DFT results

Within HSEsol, Hf2O8TiZr (space group P-42m) is found to have a calculated direct gap Eg,dir of 5.038 eV.
C3GePb3Sn (space group Pmm2) was studied in LAK, where its DOS within ~0.2 eV of EF equals 0.148 states/eV per atom.
Within r²SCAN+D3(BJ), Ga4In4SSe7 (space group Pm) (-1.2% uniaxial strain along [010]) is found to have a longest In bond length in the first coordination shell of 2.616 Å and a mean lateral strain ε_lat of 0.300 %.
Within PBE+D3(BJ), SnF4 (space group I4/mmm) is found to have a cell length a of 4.139 Å, a mass density of 4.627 g/cm3 and a mean nearest-neighbour distance of 1.969 Å. As measured, SnF4 (I4/mmm) has a = 4.048, c = 7.93 Å (SnF4 type) and a density of 4.78 g/cm³ (292 K).
Within PBEsol, GeNb2Si3Zr2 (space group Pm) (on the lattice of Ti2Nb2Si3Ge) is found to have a calculated VBM–CBM gap of 0.00 eV.
Within LDA, As4HfZr (space group Pmn21) is found to have a longest Zr bond length in the first coordination shell of 2.928 Å.
AsNb2P (space group Imm2) was studied in PBEsol (remark: doubtful), where its DOS within ~0.2 eV of EF equals 0.173 states/eV per atom and its average Fermi velocity equals 3.134 10⁵ m/s.
Li2O2Zn (space group P21/c) was studied in MACE-MPA-0 (machine-learned potential), where its formation energy per atom equals -1.71 eV/atom.